hybrid DFT (HSE06) run on MoS2, sheet finished: E_vac − E_CBM = 3.93 eV
DFT (LDA) run on Mo2W2S4Se3Te (space group Pm), 1 + 1 superlattice (remark: doubtful: it includes the strain energy of another functional's geometry) finished: E_form = -0.79 eV per atom
DFT (LDA) run on In2SeS, two-dimensional crystal, two layers, turned 180°, Se over a hollow (remark: doubtful) finished: ionization energy = 6.20 eV
r2SCAN+D4 run on BiSbSTe2, sheet, two layers, parallel, Te over Te (remark: doubtful) finished: ionization energy = 5.08 eV
DFT (r2SCAN) run on MgSiS3, two-dimensional crystal (remark: doubtful: it includes the strain energy of another functional's geometry) finished: E_form = -0.66 eV per atom
rev-vdW-DF2 run on WTe2, two-dimensional crystal finished: cell parameter a = 3.533 Å, ⟨dNN⟩ = 2.734 Å, thickness t measured between outermost atomic centres = 3.642 Å
vdW-DF run on CdMgZn2S4 (space group P-42m, no. 111) finished: directional harmonic mean hole mass ⟨1/mh*⟩⁻¹ = 0.460 m_0
DFT-PBEsol run on BaLaSi4 (space group P6/mmm) finished: cell volume per atom = 22.7 Å3/atom